Calculated properties

unsupported (101) nanosheet comprising 7 cationic layers of orthorhombic Pbcn-ZrO₂, hkl relative to a 5.0 Å × 5.6 Å × 5.2 Å cell, unpassivated by r2SCAN+rVV10 (remark: not checked against measurements; the Pbcn crystal isn't quite a minimum; the k-mesh can miss a band edge) → IP (surface with the higher vacuum level) 6.54 eV, ionisation potential referenced to the lower of the two faces' vacuum levels 5.94 eV, electron affinity referenced to the higher of the slab's two vacuum levels 2.76 eV, EA (lower-vacuum-level face) 2.16 eV, calculated band gap Eg (counting any surface states) 3.78 eV